DFT results

| Crystal | Symmetry | Case | Theory | Remark | Formation energy [eV] |
|---|---|---|---|---|---|
| Ag7Al | P-1, no. 2 | neutral silver interstitial (Ag_{i}), 24-atom cell, Ag-rich | HSE06 | doubtful: it includes the strain energy of another functional's geometry | 2.44 |
| Pt2GeSi2 | P-1, no. 2 | neutral vacancy on the silicon sublattice (VSi) (4-fold site), 30-atom cell, from the pure elements | HSE06 | doubtful: it includes the strain energy of another functional's geometry | 2.03 |
| YScAgCu | P4mm, no. 99 | neutral antisite yttrium on the scandium sublattice (YSc), 32-atom cell, from the pure elements | PBEsol | - | 0.10 |
| Ge5Si3C6 | P1 | neutral Si-on-C antisite (site 4 of 6), 28-atom cell, from the pure elements | r2SCAN | - | 1.66 |
| AgAl5 | P3m1, no. 156 | neutral vacancy on the aluminum sublattice (VAl) (site 2 of 10), 48-atom cell, Al-rich | PBEsol | - | 0.53 |
| Rb2NaNbOF5 | I4mm, no. 107 | neutral vacancy on the fluorine sublattice (VF) (4-fold site), 30-atom cell, from the pure elements | PBEsol | - | 5.93 |
| Pt3Pd3GeSi2 | P3 | neutral Pd vacancy, 27-atom cell, from the pure elements | r²SCAN+SOC | doubtful: it includes the strain energy of another functional's geometry | 1.05 |
| TiMo3S7Te | P3m1 | neutral Mo-on-S antisite (site 6 of 7), 36-atom cell, from the pure elements | r²SCAN+rVV10 | - | 5.03 |
| ordered CdS0.5Se0.5 | I212121, no. 24 | neutral vacancy on the selenium sublattice (VSe) (site 2 of 2), 32-atom cell, from the pure elements | r2SCAN | - | 3.11 |
| TiMo3S6Se2 | Pmm2 | neutral S-on-Se antisite, 24-atom cell, from the pure elements | PET-OMAD-S (machine-learned potential) | doubtful: it includes the strain energy of another functional's geometry | -0.31 |
| TiCoSn | P63/mmc, no. 194 | neutral antisite titanium on the cobalt sublattice (TiCo), 36-atom cell, from the pure elements | HSE06 | doubtful: it includes the strain energy of another functional's geometry | -0.13 |
| Au5GaSn4 | P1, no. 1 | neutral antisite tin on the gold sublattice (SnAu) (site 5 of 5), 30-atom cell, from the pure elements | r2SCAN | - | 0.73 |